According to ωB97M-V//r2SCAN+rVV10, 2,2,6,6-tetramethyl-3,5-heptanedione (enol) adsorbed on amorphous SiO2 with 2.1 OSiMe3 and 2.1 OH per nm² (coverage 0.69 per nm², intact) (remark: not checked against measurements; distant slab atoms move, so it may depend on the cell's size; one small patch, and a learned potential made the glass; the surface is metastable, as it has a lower form; at best metastable, as a reacted form is lower in r2SCAN+rVV10) has an adsorption energy, negative when adsorption is favourable of -1.01 eV. According to HSE06-D3//r2SCAN+rVV10, SnCl4 adsorbed on Si(100)-(2×1), with one OH and one H on each dimer, and every OH on the same side of the row (coverage 0.85 per nm², intact) (remark: not checked against measurements; at best metastable, as a reacted form is lower in r2SCAN+rVV10) has an adsorption energy, negative when adsorption is favourable of -0.88 eV. According to RPBE-D3//r2SCAN+rVV10, CH2F2/fluorinated α-Al2O3(0001) (15.3 bridging F nm⁻²) (coverage 0.73 × 10¹⁴ cm⁻², molecular state) (remark: not checked against measurements) has an adsorption energy, negative when adsorption is favourable of -0.14 eV. At the rev-vdW-DF2//r2SCAN+rVV10 level, SiH(NMe2)3 adsorbed on chlorinated monoclinic HfO2(-111), with 2.3 terminal Cl and 6.9 bridging Cl per nm² (coverage 0.76 × 10¹⁴ cm⁻², molecular state) (remark: not checked against measurements) shows an adsorption energy, negative when adsorption is favourable of -0.58 eV.